First-principles data

* Ti grown pseudomorphically on the clean ZrN(100) surface, film thickness of 2 monolayers: r²SCAN+rVV10 work function 3.32 eV, min. distance, first deposited layer to substrate nitrogen atoms 2.06 Å, abs(μ_spin) per atom (Hirshfeld, top layer) 0.00 Bohr magnetons, top-layer d-band center, εd − EF 1.06 eV
* SiH2OC(CH3)(CHC(CH3)(O))(ads) on Ru(10-15): rev-vdW-DF2 (remark: some starts fell apart, so it may be short-lived) adsorbate O–Si bond length 1.68 Å, longest silicon-hydrogen bond length in the adsorbate 1.88 Å
* wurtzite ZnO with Be on 41.7% of the cation sites, stress-free, one quasi-random Zn28Be20O48 cell: r2SCAN (remark: not checked against measurements) static relative permittivity εr normal to c at constant strain 9.11, static dielectric constant along c at fixed strain 9.52
* low-density a-InGaZnO4 (ρ = 5.24 g/cm³), O atom (bonded to 4 In and 1 Zn; to 4 In without the defect; 2.81 Å from the defect) at an O vacancy holding one H (charge -1; as H on metal; the missing O was bonded to 1 In and 2 Zn; nearest metals Zn at 1.9 Å, In at 2.4 Å, Zn at 2.8 Å, Ga at 3.2 Å and Ga at 3.4 Å): HSE06 on r²SCAN geometries (remark: such values missed their lab check; a learned potential made the glass; metals trap two of the electrons, and in HSE06 such forms are almost never as stable as charge +1) C_Q(¹⁷O) 1.25 MHz
* gas-phase reaction Al(OEt)3 + NH3 → Al(NH2)(OEt)2 + EtOH: transition-state theory on CCSD(T)//PBE0-D3(BJ) (remark: not checked against measurements; the saddle lies below the separated products; the reactants first form a complex; the barrier from the reactants' complex may be much higher) log10 of the pseudo-first-order rate coefficient (s⁻¹) at 200 °C under 100 Pa of the co-reactant 3.8, log10 of the pseudo-first-order rate coefficient (s⁻¹) at 300 °C under 100 Pa of the co-reactant 4.7, log10 of the pseudo-first-order rate coefficient (s⁻¹) at 400 °C under 100 Pa of the co-reactant 4.3
* dissociative electron ionisation of an isolated CCl2Br2 molecule giving neutral CClBr2, Cl⁺ and 2 outgoing electrons: CCSD(T)//ωB97X-D3(BJ) Eth (thermochemical, 0 K) 15.80 eV
* wurtzite-type AlN with strontium substituted on 4.17% and titanium on 4.17% of the cation sites, 0 GPa, Al44Sr2Ti2N48 quasirandom supercell, single configuration, one polar domain: HSE06 (remark: the same calculation in r2SCAN+rVV10 missed its lab check) piezoelectric tensor component d33 6.7 pm/V, piezoelectric tensor component d31 -2.6 pm/V, piezoelectric tensor component d15 -3.1 pm/V, d33,f of a substrate-clamped film along the c axis 4.93 pm/V
* beta-Si3N4, Os on the Si site, total spin moment of 1 μB in the +1 charge state and 0 μB in the 0 charge state: DD-r²SCAN + one-dimensional multiphonon theory with HSE06 coupling (remark: from an extrapolated curve; such values missed their lab check badly, and real capture can be far faster) direct multiphonon hole capture cross-section at 300 K, charge state 0 7.2e-23 cm²